We ran HSE06 on orthorhombic Zr₃TaSi₂ in Fmm2 and found that its density of states N(E) averaged over approximately EF ± 0.4 eV is 0.348 states/eV per atom.
When monoclinic NbCrS₅ in P2₁/m is calculated with HSE06, the density of states N(E) averaged over approximately EF ± 0.4 eV is 0.158 states/eV per atom, the spin polarization around the Fermi energy is 46.32 % and the maximum site-projected spin moment is 2.870 μ_B.
When triclinic CdGa₂Se₂Te₂ in P1 is calculated with r²SCAN, the formation energy is -0.6 eV atom⁻¹.
When orthorhombic Y₆Zn₅Al in Cmmm is calculated with PBEsol, the formation energy is -0.4 eV atom⁻¹.
When Cl_S (site 3 of 4) in monoclinic Hg₂Zn₃S₄Se in Cm (1 in 20) is calculated with PBEsol, the substitutional energy is 0.3 eV.
We ran HSE06 on a (1 1 0)-oriented surface of tetragonal Sc₅CuZn₄ in P4/mmm (9.3 Å film) and found that its calculated bandgap energy is 0.0 eV.
We ran OFR2 on neutral Oᵢ in cubic Ir₇Pt in Fm3̄m (32-atom cell, Pt-rich) (remark: doubtful: it includes the strain energy of another functional's geometry) and found that its formation energy E_f is 2.5 eV.
We ran PBEsol on Pt4Cu3Al3 in P3m1 and found that its bulk modulus K is 169 GPa.